Simulation summary

formula  symmetry  system  method  remark  result
wurtzite BeTe  #186  uniaxial ε_[112̄0] = +1.5%, ε⊥ = 0  PBEsol  -  E_strain 1.745 meV atom⁻¹; uniaxial stress (tension positive) 1.704 GPa
rhombohedral InGaZnO₄ (indium gallium zinc oxide)  #160  biaxial ε∥ = +1.5%, (0001) plane  PBE+D3(BJ)  -  E_strain 4.106 meV atom⁻¹; mean in-plane normal stress in the tension-positive convention 3.563 GPa
rhombohedral In₄Al₃P₃As₄  #160  biaxial ε∥ = +1%, (0001) plane  PBE  -  E_strain 2.070 meV atom⁻¹; mean in-plane normal stress in the tension-positive convention 1.275 GPa
orthorhombic Mn₂PAs  #31  biaxial ε∥ = -1.5%, (001) plane  MACE-MPA-0 (machine-learned potential)  -  E_strain 4.119 meV atom⁻¹; mean in-plane normal stress in the tension-positive convention -3.513 GPa
orthorhombic HfZr₃O₈ (hafnium zirconium oxide)  #38  (001)-plane biaxial strain: +1.5%, cell clamped out of plane  PBE  -  E_strain 8.171 meV atom⁻¹; mean in-plane normal stress in the tension-positive convention 7.858 GPa
trigonal Mg₄SeTe₃  #156  biaxial ε∥ = -1.5%, (0001) plane  PW91  -  E_strain 2.827 meV atom⁻¹; mean in-plane normal stress in the tension-positive convention -0.994 GPa
MoSSe  -  freestanding sheet, uniaxially strained by +1.2% along a shortest lattice vector  GFN1-xTB (tight binding)  -  E_strain 1.063 meV atom⁻¹; σ2D (uniaxial, tensile positive) 0.874 N/m
HfZrO4  P-4m2  +1.5% biaxial strain in the (001) plane, other dimensions held  PBE  -  E_strain 8.959 meV atom⁻¹; mean in-plane normal stress in the tension-positive convention 8.246 GPa
tetragonal CrNi₃Tl₂Se₄ (chromium nickel thallium selenide)  #115  uniaxial [001] strain of +0.5%  SevenNet-0 (machine-learned potential)  doubtful: it relaxed to a cell whose proportions differ from the given one's by over 8%  E_strain 0.035 meV atom⁻¹; uniaxial stress (tension positive) 0.106 GPa
orthorhombic SiGe  #51  uniaxial ε_[001] = +3.6%, ε⊥ = 0  rSCAN  doubtful: it includes the strain energy of another functional's geometry  E_strain 21.82 meV atom⁻¹
InGa5N6  Cm  +0.5% biaxial strain in the (001) plane  SevenNet-0 (machine-learned potential)  -  E_strain 0.533 meV atom⁻¹; mean in-plane normal stress in the tension-positive convention 1.370 GPa
tetragonal GeSi₅  #119  (110)-plane biaxial strain: -1.5%, cell clamped out of plane  PBEsol  -  E_strain 6.300 meV atom⁻¹; mean in-plane normal stress in the tension-positive convention -3.356 GPa
trigonal WMoS₃Te  #156  (0001)-plane biaxial strain: -4.5%, cell clamped out of plane  MACE-MPA-0+D3(BJ) (machine-learned potential)  -  E_strain 77.25 meV atom⁻¹; mean in-plane normal stress in the tension-positive convention -16.19 GPa
orthorhombic GeSiO₄  #65  uniaxial [100] strain of +1.5%  PBE  -  E_strain 2.499 meV atom⁻¹; uniaxial stress (tension positive) 6.190 GPa
monoclinic CoCu intermetallic  #12  +2.25% [001]/[010] shear strain  PET-OMat-S (machine-learned potential)  -  E_strain 1.061 meV atom⁻¹; τ_shear 1.329 GPa
trigonal Mg₂SiO₄  #164  uniaxial [0001] strain of +2%  PBEsol  -  E_strain 3.998 meV atom⁻¹; uniaxial stress (tension positive) 6.145 GPa
orthorhombic NbW₆ intermetallic  #69  uniaxial [100] strain of -1%  PET-MAD-S 1.6 (machine-learned potential)  -  E_strain 1.511 meV atom⁻¹; uniaxial stress (tension positive) -2.997 GPa
LaCuOSe  P4/nmm  +2% uniaxial strain along [100], other dimensions held  PBEsol  -  E_strain 3.543 meV atom⁻¹; uniaxial stress (tension positive) 3.358 GPa
hexagonal ZnTiO₃  -  biaxial ε∥ = +2.4%, (112̄0) plane  PBEsol  -  E_strain 9.180 meV atom⁻¹; mean in-plane normal stress in the tension-positive convention 5.990 GPa
monoclinic Si₄CGe₃  #6  uniaxial [001] strain of +3.6%  PBE  -  E_strain 14.81 meV atom⁻¹; uniaxial stress (tension positive) 6.904 GPa
gamma-GaSe  #160  (0001)-plane biaxial strain: +2.4%, cell clamped out of plane  PET-OMAD-S+D3(BJ) (machine-learned potential)  -  E_strain 9.707 meV atom⁻¹; mean in-plane normal stress in the tension-positive convention 2.687 GPa
t-Te  -  biaxial ε∥ = -1%, (0001) plane  r2SCAN+D4  -  E_strain 0.606 meV atom⁻¹; mean in-plane normal stress in the tension-positive convention -0.259 GPa
rhombohedral Hf₃Zr₂N₅ (hafnium zirconium nitride)  #166  biaxial ε∥ = +1%, (0001) plane  PET-MAD-S 1.6 (machine-learned potential)  -  E_strain 2.625 meV atom⁻¹; mean in-plane normal stress in the tension-positive convention 3.547 GPa
CsBa2AsBr2  P-6m2  -0.75% biaxial strain in the (0001) plane  PBEsol  -  E_strain 0.717 meV atom⁻¹; mean in-plane normal stress in the tension-positive convention -0.359 GPa